Computed values

Within r2SCAN+rVV10, the reaction O-Zr(C5H5)(NMe2)2* + O3 → O-Zr(NMe2)2(C5H5O3)* (oxidant's insertion; following O-H* + ZrCp(NMe2)3 → O-Zr(C5H5)(NMe2)2* + HNMe2; the grafted Zr is bonded to one O of the surface) on α-cristobalite SiO2(101) with 4.9 single Si-OH groups per nm² (1.63 nm² cell) (remark: not checked against measurements; an electron probably moves on adsorption; one determinant describes ozone poorly; the surface has already gained unpaired spins) is found to have an activation barrier from the adsorbed state of 0.71 eV. The etch step (*Si)GeH2F + HCl(g) → *SiH + GeH2ClF(g) (HCl breaking the last Ge-Si back bond) on Si(111) with a monolayer of H (one on each outermost Si atom) (1.15 nm² cell) was studied in HSE06-D3(BJ)//r2SCAN+rVV10 with a CCSD(T) cluster correction (remark: r2SCAN+rVV10 missed its lab check on barriers), where its energy barrier from the adsorbed reactants to the transition state equals 1.86 eV, its transition-state energy relative to the separated reactants equals 1.56 eV and its ΔE‡_rev (adsorbed products → TS) equals 1.98 eV.